Calculated properties

compound	system	method	remark	thermodynamic transition level ε(+2/+1) relative to the valence band maximum of amorphous In₂O₃ [eV]	thermodynamic transition level ε(+1/0) relative to the valence band maximum of amorphous In₂O₃ [eV]
O vacancy with Mg in place of Hf beside it near the interface of amorphous HfO2 on amorphous In2O3	0.0 Å deep in a-HfO₂, measured from interface 1	TASK	one site in one model; a metastable level in HSE06; the same calculation in HSE06 missed its lab check	0.55	0.13